First-principles data

Task: estimate the DFT-HSE06 result for the N_O-Ti_Hf associate in Hf1 O2 (#29) (charge 0, spin 1/2, on the O site with 3 Hf at a mean 2.10 Å, about C1 symmetry, nucleus: O with 3 Hf at 2.04 to 2.15 Å, 2.86 Å from the atom with the most spin) (remark: this charge is never the stable one; the electron may be partly the host's own).
Answer: net p spin on the atom (in its PAW sphere) 0.014 electrons

Q: What does r2SCAN+rVV10 give for the band of the bend of OH bonded to Si (mixed with the antisymmetric Si-O stretch of OH bonded to Si; the 3rd highest in wavenumber of 3 such; one mode per cell) at the reacting site before the step O-H* + (O)2Hf(C5H5)(NMe2)* → (O)3Hf(C5H5)* + HNMe2 (earlier: HfCp(NMe2)3 binds at O-H and loses NMe2 as HNMe2, then the grafted group loses NMe2 as HNMe2 to another O-H) on a-SiO2 with 4.1 surface OH sites per nm² (cell covering 1.5 square nanometres) (remark: such values missed their lab check in r2SCAN+rVV10; one small patch, and a learned potential made the glass)?
A: The harmonic wavenumber is 890 cm-1.

Q: What does rev-vdW-DF2 give for the band of the bend of CH bonded to two C, Ir and Ru (mixed with the C-C stretch of CH bonded to two C and Ru; wag of CH2 bonded to C and Ir; the highest in wavenumber of 3 such; one mode per cell) at the reacting site after the step Ru(EtCp)2 → C14H17Ru* + H* (Ru(EtCp)2 dissociates at a C-H bond of an ethyl's CH3) on Ir(111) (clean) (cell covering 1.0 square nanometres) (remark: not checked against measurements; the product may have lower forms)?
A: The infrared intensity (per cell, field normal to the surface) is 0.9 km/mol.

Task: estimate the DFT-r2SCAN result for Hg on Al's site in α-Al2O3 (R-3c) (net spin 1 μB at charge -2 and 0 μB at charge -3) (remark: such values missed their lab check).
Answer: emission width at 0 K (hole capture at charge -3) 0.66 eV

Q: What does r2SCAN+rVV10 give for the band of the symmetric N-H stretch of weakly hydrogen-bonded NH2 bonded to Si (one mode per cell) at the reacting site before the step N-H* + HfCl4 → N-HfCl3* + HCl on amorphous Si3N4 with 4.3 NH2 and 4.3 NH per nm² (1.2 nm² cell) (remark: such values missed their lab check in r2SCAN+rVV10; one small patch, and a learned potential made the glass)?
A: The harmonic wavenumber is 3442 cm-1 and the harmonic wavenumber with D in place of H is 2490 cm-1.

Q: What does DFT-r2SCAN give for Co_Si in Ru1 Si1 (#221) (rich limits from the elemental reference phases or the onset of spontaneous vacancy formation, neglecting secondary compound phases) (remark: not checked against measurements; a structure wasn't relaxed in its final electronic state; may not be converged with the cell's size)?
A: The solution energy (Ru-rich, Co from bulk Co) is 0.58 eV and the solution energy (Si-rich, Co from bulk Co) is 0.85 eV.

Task: estimate the rev-vdW-DF2 result for HCOOH* dissociation into HCO* and OH* on Mo(321) with 9.0 preadsorbed CO per nm² (1.11 nm² of surface per periodic cell) (remark: this method missed its lab check on clean surfaces' barriers; the surface itself rearranges; the layer has a lower arrangement that the search missed; the barrier may be too high, as the path starts above the reactants' lowest state; the layer rearranges into a higher form than its reference, and a lower one may exist; the search may have missed a lower arrangement of the layer).
Answer: activation barrier from the adsorbed reactant 0.43 eV

Q: What does r2SCAN ΔSCF on r2SCAN+rVV10 geometries give for a surface Si atom (bonded to 3 Si, and to Mo of the adsorbate; 1.2 Å below the adsorbate-free surface's top heavy atom) beside reacted MoO2Cl2 (split into ClMoO2 (on Si) and Cl (on Si)) on unpassivated Si(111) surface in the 2×2 adatom–rest-atom structure (adsorbate coverage of 0.65 per nm²) (remark: its lab check passed, but had no case like this; the real surface's full reconstruction is left out; other products may be lower)?
A: The initial-state part of the Si 2p3/2 shift (relative to the substrate's own line) is -0.19 eV.

Q: What does DFT-HSE06 give for Sb_Ga in beta-Ga2O3 (#12) (charge +1, spin 1/2, on the Ga site with 6 O at a mean 2.00 Å, about Cs symmetry, nucleus: Ga with 4 O at 1.82 to 1.86 Å, 3.37 Å from the atom with the most spin, mean of 2 alike) (remark: this charge is never the stable one; the isotropic part lacks core polarization)?
A: The isotropic ⁶⁹Ga hyperfine coupling a is 37.3 MHz and the axial ⁶⁹Ga hyperfine coupling b (A∥ = a + 2b) is 1.90 MHz.

Q: What does DFT-HSE06 give for the Mg_In-Zr_In associate in bixbyite In2O3 (#206) (lowest-energy configuration for each charge state) (remark: the supercell may bias an open shell's anisotropy; not checked against measurements)?
A: The transition level above the valence band top at a hydrostatic volume change of -1.5% (+1/0) is 0.382 eV, the transition level above the valence band top at a hydrostatic volume change of +1.5% (+1/0) is 0.425 eV, the transition level above the valence band top at -2% biaxial strain in the (001) plane in the most favourable orientation (+1/0) is 0.442 eV, the transition level above the valence band top at +2% biaxial strain in the (001) plane in the most favourable orientation (+1/0) is 0.451 eV, the transition level above the valence band top at -1% strain under uniaxial stress along [110] in the most favourable orientation (+1/0) is 0.414 eV and the transition level above the valence band top at +1% strain under uniaxial stress along [110] in the most favourable orientation (+1/0) is 0.416 eV.

Task: estimate the HISS result for the La_Zr-V_O associate in Hf1 O4 Zr1 (#7) (1Hf+2Zr-coordinated O site (mean 2.11 Å), net spin polarization 1 μB in the 0 charge state and 0 μB in the -1 charge state) (remark: the host also self-traps holes; such values missed their lab check).
Answer: vertical emission energy if radiative (hole capture at charge -1) 4.31 eV and vertical photoionization energy (hole release from charge 0) 6.10 eV

Task: estimate the DD-r2SCAN result for Cr_Cd in zinc-blende CdTe (N↑ − N↓ equivalent to 3 μB at q = +1 and 4 μB at q = 0).
Answer: mass-weighted displacement ΔQ between the charge states (+1/0) 4.61 amu^½ Å and largest displacement of an atom between the charge states (+1/0) 0.17 Å

Q: What does PBEsol on r2SCAN+rVV10 geometries give for a free-standing (001) slab of polar orthorhombic (Pca21) ZrO2 with 6 cation layers (polar axis c, 1×2 cell, with 2 × (OH⁻ added on the positive face and H⁺ added on the negative face), doped with 1 N for O and 1 F for O per 53 Å² cell, dopants in the outermost cation layer at the polarization's positive face) (remark: not checked against measurements; includes a lasting rearrangement of the host; sensitive to the arrangement of H)?
A: The change on doping in the vacuum-level step (polarization's positive face minus polarization's negative face) is -0.49 eV.

Task: estimate the r2SCAN+rVV10//rev-vdW-DF2 result for the reaction Rh(C2H4)2(acac)* → Rh(C2H4)2* + acac* on Rh(111) precovered with 5.7 NH per nm² (1.57 nm² cell, acac: acetylacetonate) (remark: the same calculation in rev-vdW-DF2 missed its lab check on clean surfaces' barriers; the barrier may be far too high, as the path may not begin at the reactant's lowest pose; any barrier to entering the layer is left out; the slab's lower magnetic state isn't used).
Answer: energy of the transition state relative to the gas-phase reactant -0.78 eV

Task: estimate the DFT-r2SCAN result for an O atom (bonded to 2 In and 1 Ga; 3.78 Å from the defect) at interstitial H (charge +1; as a hydroxyl; nearest metals Ga at 2.4 Å, In at 2.6 Å, Ga at 3.1 Å, Ga at 3.2 Å and In at 3.2 Å) in amorphous In-Ga oxide (In:Ga = 1:2) (remark: such values missed their lab check; a learned potential made the glass; includes a lasting rearrangement of the glass).
Answer: quadrupole coupling C_Q of ¹⁷O 4.31 MHz and field-gradient asymmetry η 0.46

Q: What does transition-state theory with Eckart tunneling on PW6B95-D3(BJ)//ωB97X-D3(BJ) give for the protolytic elimination of HF from MoF6 + PH3 to form Mo(PH2)F5 in the gas phase (remark: the same calculation in ωB97M-V missed its lab check on rates)?
A: The log10 of the rate constant in cm³ molecule⁻¹ s⁻¹ (100 °C, high-pressure limit) is -30.3, the log10 of the rate constant in cm³ molecule⁻¹ s⁻¹ (200 °C, high-pressure limit) is -26.7, the log10 of the rate constant in cm³ molecule⁻¹ s⁻¹ (300 °C, high-pressure limit) is -24.3 and the log10 of the rate constant in cm³ molecule⁻¹ s⁻¹ (400 °C, high-pressure limit) is -22.5.